Computed values

[r2SCAN meta-GGA] Fe₁₁Si₅ (Pm-3m), Sb dopant on a Si site (SbSi) (site 2 of 3), x_Sb = 20%: lattice parameter along the a axis = 5.726 angstrom, mean dopant-site bond length (CN = 8) = 2.610 angstrom, relative change in volume per atom = 10.67 %
[r2SCAN meta-GGA] Ti5WCo4 (P4/mmm): lattice parameter along the a axis = 3.030 angstrom, c-axis lattice parameter = 14.72 angstrom, ρ = 8.100 g/cc, average distance from each atom to its closest neighbor = 2.581 angstrom, minimum interatomic distance = 2.539 angstrom